When a (100) slab of tetragonal strontium hafnate (8.6 Å thick) is calculated with DFT-PBEsol, the IP is 5.98 eV.